Calculated properties

## wurtzite AlN [P63mc], Be on Al's site next to Hf on Al's site, charge -1, spin 1/2, about C1 symmetry, nucleus: Al with 4 N at 1.87 to 1.90 Å, 3.35 Å from the atom with the most spin
HSE06 results
remark: the isotropic part lacks core polarization
isotropic hyperfine parameter a for ²⁷Al: 41.2 MHz
b(²⁷Al) = (A$_{∥}$ − A$_{iso}$)/2: 2.09 MHz